DFT results

Q: What does r²SCAN give for the orthorhombic nickel digermanide(100) surface (space group Cmce, No. 64) (a half-occupied layer of Ni termination above 2 Ge)?
A: The E_vac − EF is 4.25 eV.